compound & space group & functional & remark & electron band mass [m₀] \\
\hline
monoclinic Au₂MgSiO₄ & C2/m & PBEsol+D3(BJ) & doubtful: the gap is so narrow that the bands may be inverted & 0.29 \\
Y3LuO6 & P3m1 & DFT-PBEsol & - & 0.79 \\
monoclinic MgCd₂BeTe₄ & Pm & HLE17 & - & 0.17 \\
rhombohedral In₃AlP₃Sb & R3m & DFT-PBEsol & - & 0.07 \\
orthorhombic Ga₃AlBP₅ & Imm2 & TASK & - & 0.36 \\
trigonal AlSiO₃ & P3̄1m & HISS & - & 2.49 \\
K2ZrTeO6 & Fm-3m & DFT-r2SCAN & - & 0.41 \\
rhombohedral PbBi₂HfO₆ & R3 & DFT-r2SCAN & - & 0.85 \\
tetragonal LuLi₂GaS₄ & I4̄ & DFT-PBEsol & - & 0.67 \\
orthorhombic BaHfS₃ & Cmmm & r2SCAN+SOC & doubtful & 0.32 \\
Ge5STe4 & C2/m & optPBE-vdW & doubtful & 0.05 \\
cubic Ca₂Br₃F & Pn3̄m & r2SCAN+D3(BJ)-ATM & - & 0.75 \\
Ba2ZnAsSb & P21/m & DFT-PBEsol & doubtful: the gap is so narrow that the bands may be inverted & 0.25 \\
SrSc2O4 & Ama2 & DFT-r2SCAN & - & 0.56 \\
trigonal CdTiTeO₆ & P312 & r2SCAN+D3(BJ) & - & 0.53 \\
YPSe4 & P-1 & rVV10 & - & 0.60 \\
triclinic ZnGa₂Se₃Te & P1 & DFT-r2SCAN & - & 0.16 \\
K3AlP2 & Ibam & r2SCAN+SOC & - & 0.25 \\
tetragonal Cs₂SeF₂Br₄ & I4/mmm & r2SCAN+D3(BJ)-ATM & - & 0.62 \\
tetragonal Li₃NbO₄ & I4̄2m & optB86b-vdW & - & 2.73 \\
K2PdF3Br & Amm2 & DFT-HSE06 & - & 1.18 \\
trigonal KGaPH & P3m1 & rMS-RPBEl & - & 0.16 \\
ScIn3S6 & R3 & TASK & - & 0.55 \\
tetragonal TiSiC₂ & P4̄m2 & TASK & - & 0.50 \\